ordered Cd0.5Zn0.5Te (P3m1) by HSE06@PBE → computed band-gap energy 1.3 eV